crystal & case & functional & remark & result \\
\hline
Cl-doped 2H-MoSe₂ (P63/mmc) with 1.56% of Se sites substituted (5.0×10²⁰ cm⁻³) & bulk layered crystal, periodic array of neutral dopants, at the undoped r2SCAN+rVV10 lattice, site symmetry 3m, no spin-orbit coupling & TASK on r2SCAN+rVV10 geometries & not checked against measurements; another form is close in energy, and other methods may prefer it; its carriers are neither clearly free nor bound; the conduction band edge is ill-defined & shift on doping of the fourth-lowest level into which the conduction band edge splits (majority spin) 0.069 eV; spectral weight of the fourth-lowest level into which the conduction band edge splits (majority spin) 12 % \\
bare Mo(110) & surface Mo atom (bonded to 10 Mo, and to N of the adsorbate; 0.1 Å above the adsorbate-free surface's top heavy atom; one of 3 alike) beside intact adsorbed NH, coverage 0.89 per nm² & r2SCAN+rVV10 & - & min. Mo-Mo bond distance 2.68 Å; length of the longest molybdenum–molybdenum bond 3.18 Å; bond length between surface Mo and adsorbate N 2.08 Å \\
BH₃(ads) → BH₂(ads) + H(ads) on Rh(111) at a F precoverage of 11.9 nm⁻² & 1.01 nm² cell & harmonic transition-state theory on r2SCAN+rVV10//rev-vdW-DF2 & the same calculation in rev-vdW-DF2 missed its lab check on clean surfaces' barriers; the slab's lower magnetic state isn't used & decadic logarithm of the forward rate coefficient in s⁻¹ at 200 °C 9.6; decadic logarithm of the forward rate coefficient in s⁻¹ at 300 °C 10.3; decadic logarithm of the forward rate coefficient in s⁻¹ at 400 °C 10.8; log10 of the reverse reaction rate per site in s⁻¹ at unit coverages and 300 °C 11.9 \\
elementary step Ir(hfac)(CO)₂* → Ir(CF₃C(O)CC(CF₃)O)(CO)₂* + H* on Zn-precovered Ir(111) (15.5 Zn/nm²) & 1.61 nm² cell, hfac: hexafluoroacetylacetonate & RPBE//rev-vdW-DF2 & the reactant is unbound in this method, so this means little & reaction barrier measured from the adsorbed reactant 2.33 eV \\